At the r2SCAN with HSE06 band edges level, a gold-on-yttrium substitution (Au_Y) in YAl3N4 (Cm, #8) (an ordered alloy, with the pure elements as reservoirs) (remark: not checked against measurements) shows a defect formation energy at mid-gap of 6.21 eV and a stable charge state q at midgap EF of -1 e.
According to r2SCAN+rVV10, the reaction O(surface) + 2 HF(g) → 2 F(surface) + H2O(g) on fluorinated monoclinic HfO2(001) with a bridging F coverage of 7.6 per nm², in which 1.9 O per nm² have been replaced by 2 F each (1.05 nm² cell) (remark: not checked against measurements; a rebuilt layer, which a real surface needn't reach; the starting surface has a lower form) has a mean ΔE_rxn from zero up to this coverage of -1.97 eV and a coverage-averaged reaction energy, 0.9 nm⁻² → this coverage of -1.91 eV.
At the hybrid DFT (HSE06) level, substitutional defect Pt_S in an unsupported 1T-SnS2 sheet one monolayer thick (remark: such sites, shapes and spins missed their lab check) shows a net spin polarization N_↑ − N_↓ in the +2 charge state of 0.0 μB, a separation between the Pt atom and its closest neighbour, S, for q = +2 of 2.34 angstrom, a Bader charge of Pt for the defect in charge state +2 of -0.06 e, a net spin polarization N_↑ − N_↓ in the +1 charge state of 1 μB, a separation between the Pt atom and its closest neighbour, S, for q = +1 of 2.39 angstrom and a Bader charge of Pt for the defect in charge state +1 of -0.24 e.
At the r2SCAN+rVV10 level, the reaction Si-O + HCl → Si-Cl + H-O of one molecule with one Si-O bond in low-density amorphous SiO2 (at one 1.62 Å bond picked for a low transition state, with the attacked Si bonded to 4 O, and the leaving O to 2 Si at an angle of 129° to the bond) (remark: not checked against measurements; the glass is a bond-switching model) shows an initial-state energy (molecule next to the bond) referenced to the free gas and the bare glass of -0.34 eV.
According to PBE0-D3(BJ)//ωB97X-D3(BJ), the reaction of RuClF4 with HCl to form RuCl2F3 and HF in the gas phase (remark: the same calculation in ωB97M-V missed its lab check on transition metals' reaction enthalpies) has an enthalpy of reaction at 298 K of -35.6 kJ/mol.
According to DD-PBE0 on HSE06 geometries, the complex formed by a boron-on-silicon substitution and a carbon-on-silicon antisite defect (B_Si–C_Si) in 3C-SiC (3C polytype, charge 0, spin 1/2, about Cs symmetry, nucleus: Si with 4 C at 1.87 to 1.91 Å, 1.91 Å from the atom with the most spin, mean of 2 alike) (remark: the isotropic part lacks core polarization) has a Fermi-contact hyperfine coupling a for silicon-29 of 27.7 MHz and an axial component b of the ²⁹Si hyperfine tensor (A∥ = a + 2b) of 0.71 MHz.
According to RPBE//rev-vdW-DF2, CH3OH* → CH2OH* + H* on the Sc/Si-terminated ScSi(010) surface (lattice constants c < a < b) (remark: not checked against measurements) has a reaction energy with each species adsorbed separately of 0.10 eV.
According to DFT (r2SCAN), ZrN (Fm-3m, #225) (under a constant hydrostatic pressure of 4 GPa, in tension along [100], other stresses relaxed, stress and strain counted from the hydrostatic state) (remark: not checked against measurements; in r2SCAN an instability sets in before the peak) has a tensile σ_ideal (first true-stress peak) of 33.1 GPa and an engineering strain at the peak of the tensile stress–strain curve of 12.5 %.
According to r2SCAN+rVV10, an O atom (bonded to H and C, and to Al of the surface) of intact adsorbed phenol on clean NiAl(110) (coverage 1.08 per nm²) has an O–H bond length of 0.98 angstrom, an O–C bond length of 1.40 angstrom, an interatomic distance of the O-Al bond (adsorbate to substrate) of 2.19 angstrom and a height above the topmost non-hydrogen atom of the adsorbate-free surface of 2.3 angstrom.
According to a mean-field microkinetic model on optB88-vdW//rev-vdW-DF2 (worse than guessing on published processes), thermal ALD of Rh on Rh(100) from Rh(MeCp)(chd), then O2, then H2 (doses: 10 Pa for 2 s then 100 Pa for 10 s then 100 Pa for 10 s, with 5 s purges, chd: 1,3-cyclohexadiene) (remark: this model missed its lab check; the model has no sink for the precursor's carbon, so any that stays limits growth; saturation is unsure, as dense layers rebuild the surface; self-limited growth) has a net per-cycle Rh growth at 100 °C of 0.19 atoms/nm², a net per-cycle Rh growth at 300 °C of 2.8 atoms/nm² and a net per-cycle Rh growth at 400 °C of 2.5 atoms/nm².
At the r2SCAN+rVV10 level, P21/c-phase Hf0.5Zr0.5O2 with 6.25% of the cation sites taken by Y and 3.12% of the anion sites taken by H (stress-free, one quasi-random Hf15Zr15Y2O62H2 cell) shows a Z*(Y), mean of 3.85 e, a Z*(Hf), mean of 5.14 e, a Z*(Zr), mean of 5.21 e, a Z*(O), mean of -2.60 e and a Z*(H), mean of -0.90 e.
According to r2SCAN on HSE06 geometries, C on O's site next to Ta on Zr's site in monoclinic ZrO2 (P21/c) (charge 0, spin 1/2, on the O site with 4 Zr at a mean 2.21 Å, about C1 symmetry, nucleus: Ta with 6 O at 1.95 to 2.28 Å and 1 C at 2.04 Å, part of the defect, 2.04 Å from the atom with the most spin) (remark: this charge is never the stable one) has an atomic spin population (Voronoi partitioning) of -0.009 electrons.
At the DFT (r2SCAN) level, Co diffusion along the (10-12)[1-210] symmetric tilt grain boundary in hcp Ru (remark: this method missed its lab check) shows an energy change on segregation from the lowest-energy site in bulk Ru (negative if energetically favourable) of -0.55 eV.
According to rev-vdW-DF2, CH3 adsorbed on Ir(111) already carrying 2.9 CH2CHCH2 adsorbates per square nanometre (1.03 nm² cell) has a minimum bond length from adsorbed-species carbon to surface iridium of 2.12 angstrom and a C-H bond length of the adsorbed species of 1.10 angstrom.
According to CCSD(T)//ωB97X-D3(BJ), the gas-phase dissociative ionization e⁻ + SePhCl → SePh + Cl⁺ + 2 e⁻ (remark: not checked against measurements) has an Eth (thermochemical, 0 K) of 15.38 eV.
According to DFT (r2SCAN), an O atom (bonded to 2 In and 1 Ga; 3.12 Å from the defect) at an O vacancy (charge 0; the missing O was bonded to 1 In and 2 Ga; nearest metals Ga at 1.5 Å, Ga at 1.7 Å, In at 2.3 Å, In at 3.5 Å and In at 3.6 Å) in amorphous In-Ga oxide (In:Ga = 1:1) (remark: such values missed their lab check; a learned potential made the glass) has a ¹⁷O quadrupole coupling constant (C_Q) of 2.98 MHz and an EFG asymmetry parameter η of 0.37.
According to RPBE ΔSCF on r2SCAN+rVV10 geometries, a surface Co atom (bonded to 9 Co, and to C and O of the adsorbate; 0.1 Å above the adsorbate-free surface's top heavy atom) beside intact adsorbed acetone on bare (0001)-oriented cobalt surface (coverage 1.19 per nm²) (remark: its calibration, in a metal, may not carry over; about the mean of a spin-split line) has a Co 2p3/2 BE (vs. EF, one-point calibration to experiment) of 778.28 eV.
According to HSE06-D3(BJ)//r2SCAN+rVV10 with a ωB97M-V cluster correction, the etch step (*Si)3Si(OH) + HF(g) → (*Si)2SiF(OH) + *SiH (HF breaking the Si-Si back bond) on OH/Si(111) at 1 ML coverage (one OH on every topmost Si) (1.15 nm² cell) (remark: r2SCAN+rVV10 missed its lab check on barriers) has an E(TS) − E(adsorbed reactants) of 2.03 eV, a transition-state energy relative to the separated reactants of 1.32 eV and a ΔE‡_rev of 2.13 eV.
According to r2SCAN+rVV10, XeF2 adsorbed on a bare GaAs(110) slab (coverage 0.74 per nm², reacted: split into Xe (unbound), F (on Ga) and F (on As), 2 Xe-F bonds opened) has a net Bader charge of the original adsorbate species of -1.40 e and an adsorption-induced vacuum level shift of 0.19 eV.
At the PBEsol on r2SCAN+rVV10 geometries level, a freestanding ZrO2 membrane with (001) faces and 6 cation layers, derived from the monoclinic P21/c polymorph (2×1 cell, bare, doped with 1 Sr for Zr and 1 O vacancy per 54 Å² cell, dopants in the outermost cation layer) (remark: the same calculation in r2SCAN+rVV10 missed its lab check; the doped film is only metastable with the dopants in the middle) shows a strontium segregation energy relative to the mid-slab position, negative values favorable of -1.942 eV per Sr.
According to optB88-vdW//rev-vdW-DF2, Ni(CH2CHCH2)Cp adsorbed on Ni-terminated δ-Ni2Si(100) (axes b < a < c) precovered with 13.4 Si per nm² (1.05 nm² cell) (remark: the same calculation in rev-vdW-DF2 missed its lab check on clean surfaces) has a formation energy from gas-phase (allyl)(cyclopentadienyl)nickel of -2.33 eV.
According to RPBE on rescaled r2SCAN geometries, C_i diffusion in MoN (Pnma, #62) (at rest C takes a site of N and pushes that atom out) (remark: not checked against measurements; a lower path may have been missed; reaching this path from the most stable site may cost more) has a classical (100) in-plane migration barrier (no ZPE) of 3.35 eV and a migration energy Em within the (100) plane including r2SCAN ZPE of 3.33 eV.
At the r2SCAN on r2SCAN+rVV10 geometries level, a C atom (bonded to 3 H and C; one of 2 alike) of intact adsorbed AlMe2(OiPr) on clean GaN(10-10) (coverage 1.01 per nm²) (remark: at best metastable, as a reacted form is lower) shows an initial-state Bader charge of C (no core hole) of -0.02 e, a final-state Bader charge of C, including the core-hole charge of -1.12 e and an adsorbate's uptake of Bader electrons in response to core ionisation (overstates the charge transfer) of 0.11.
According to r2SCAN on HSE06 geometries, a silver-on-gallium substitution (Ag_Ga) in β-Ga2O3 (C2/m, #12) (charge +1, spin 1/2, on the Ga site with 6 O at a mean 2.00 Å, about C1 symmetry, nucleus: Ga with 6 O at 1.91 to 2.13 Å, 1.95 Å from the atom with the most spin) (remark: the isotropic part lacks core polarization; in a test radical the isotropic part was over 25% off the all-electron value) has an isotropic hyperfine parameter a(⁶⁹Ga) of -43.1 MHz and a ⁶⁹Ga anisotropic hyperfine parameter b (A∥ = a + 2b) of 0.65 MHz.
According to HSE06 on r2SCAN geometries, an O atom (bonded to 2 Ga and 1 Zn; 3.12 Å from the defect) at an O vacancy holding one H (charge +1; as H on metal; the missing O was bonded to 3 Ga; nearest metals Ga at 1.8 Å, Ga at 1.9 Å, Ga at 2.8 Å, Ga at 3.5 Å and Ga at 3.7 Å) in amorphous Ga-Zn oxide (Ga:Zn = 2:1) (remark: such values missed their lab check; a learned potential made the glass; includes a lasting rearrangement of the glass) has a ¹⁷O quadrupole coupling constant (C_Q) of 6.06 MHz.
According to PBEsol on HSE06 geometries, a potassium atom occupying a zinc lattice site in ZnO (charge 0, spin 1/2, about Cs symmetry, nucleus: Zn with 4 O at 1.94 to 2.07 Å, 2.07 Å from the atom with the most spin) (remark: another electronic state than HSE06's) has an eQV_zz/h (⁶⁷Zn) of 17.8 MHz and an atomic spin population (Voronoi partitioning) of 0.012 electrons.
At the r2SCAN+rVV10 level, cation-codoped polar orthorhombic ZrO2 containing La (6.25% of cation sites) and Ta (6.25% of cation sites) ((001) film at +2% biaxial strain, one quasi-random Zr28La2Ta2O64 cell) shows an ECN of Ta of 5.9 and a mean bond length around Ta of 2.032 angstrom.
According to r2SCAN with a full core hole, an O atom (neighbours Zn at 1.96 Å (which has 4 O), In at 2.09 Å (5 O), In at 2.13 Å (6 O), In at 2.40 Å (6 O)) in amorphous In-Ga-Zn oxide (In:Ga:Zn = 2:1:3) (defect-free, quenched sample 6, 1 eV broadening, energy scale calibrated to ZnO's measured peak) (remark: not checked against measurements; a learned potential made the glass) has a maximum cross-section σ_max of the 1st of 2 O K-edge absorption peaks of 0.77 Mb and an O K-edge XAS peak cross-section (peak 2 of 2) of 0.97 Mb.
According to PBEsol (partly with r2SCAN force constants) + T-matrix and Boltzmann transport, a palladium-on-magnesium substitution (Pd_Mg) in MgO (Fm-3m, #225) (neutral, 2 unpaired electrons, 1e20 defects/cm³) (remark: the same calculation in r2SCAN missed its lab check; leaves out scattering by the defect's spin or reorientation) has a phonon thermal conductivity degradation (T = 300 K) of 24 % and a 1/κ_defective − 1/κ_pristine at room temperature of 5.8 m K/kW.
At the DFT (r2SCAN) level, an In atom (bonded to 5 O; 3.36 Å from the defect) at interstitial H (charge +1; as a hydroxyl; nearest metals Zn at 2.5 Å, In at 2.7 Å, In at 2.8 Å, In at 2.8 Å and In at 3.4 Å) in amorphous InGaZnO_x (In/Ga/Zn molar ratio 10/1/1) (remark: not checked against measurements; a learned potential made the glass; without the cell's charged background, about 0.2 eV higher per unit of positive charge; with the core hole its sign may differ) shows an initial-state indium 1s core-electron binding energy minus its mean value in the film without defects of 0.27 eV and an initial-state ΔBE(In 1s) vs. the same atom without the defect of 0.07 eV.
According to DD-r2SCAN, a tellurium-on-oxygen substitution (Te_O) in α-Al2O3 (net spin 1 μB at charge +5 and 0 μB at charge +4, in a metastable form at charge +4) (remark: it has rearranged away from the named sites; an unsure charge correction; such values missed their lab check) has a PL FWHM (0 K, electron capture, initial charge +5) of 0.63 eV and an emission bandwidth at 0 K for hole capture by a center of charge +4 of 0.67 eV.
According to DFT (r2SCAN), the complex formed by a scandium-on-aluminum substitution and a native nitrogen interstitial (Sc_Al–N_i) in w-AlN (charge -3, atom: N with 5 Al at 1.91 to 2.03 Å, 1 Sc at 2.12 Å and 3 N at 2.28 to 2.33 Å, part of the defect) has a ground-state partial charge on nitrogen from Bader analysis of -2.30 e and a defect-induced change in the Bader charge on nitrogen of 0.10 e.